Calculated properties

Task: estimate the r2SCAN result for the (010) surface of Ba3Ag2Sn2 [C2/m] (7.4 Å film).
Answer: vacuum work function 2.88 eV

Task: estimate the HSE03 result for the (11-20) surface of Ni2CuAl2 [R3m] (8.0 Å film).
Answer: vacuum work function 4.33 eV

Q: What does r2SCAN give for a tetragonal Al3Ni2Ru3Ti2(110) slab [P4mm] (d_slab = 6.4 Å)?
A: The vacuum work function is 4.72 eV.

Q: What does r2SCAN give for a hexagonal BiC2SnY4(11-20) slab [P-6m2] (d_slab = 3.6 Å)?
A: The vacuum work function is 2.50 eV.

Q: What does HSE06 give for the (110) surface of Y3Au2Zn [P4/mmm] (5.0 Å film)?
A: The vacuum work function is 3.41 eV.

Q: What does HISS give for the (010) surface of RhNi3Si2 [Pmc21] (13.8 Å film) (remark: doubtful)?
A: The vacuum work function is 4.68 eV.

Q: What does HSE06 give for the (001) surface of Ca5Pd2 [C2/c] (11.3 Å film)?
A: The vacuum work function is 2.91 eV.

Q: What does HISS give for a monoclinic C3Cr2Ta2(001) slab [C2/m] (d_slab = 9.7 Å) (remark: doubtful)?
A: The vacuum work function is 3.91 eV.

Task: estimate the r²SCAN+SOC result for a tetragonal GeRhZr4(100) slab [I422] (d_slab = 13.1 Å).
Answer: vacuum work function 3.17 eV

Task: estimate the r2SCAN result for a slab cut parallel to the (001) plane of Ag4Cu5 (approx. thickness: 12 Å, orientation: {531} (parent cubic basis), substitution: Al for outermost Ag).
Answer: vacuum work function 4.37 eV

Q: What does r2SCAN give for a monoclinic Ag6Pd2Pt(100) slab [C2/m] (d_slab = 8.4 Å)?
A: The vacuum work function is 4.30 eV.

Task: estimate the PBEsol result for a monoclinic CuMg3Sr(001) slab [P21/m] (d_slab = 13.7 Å).
Answer: vacuum work function 3.68 eV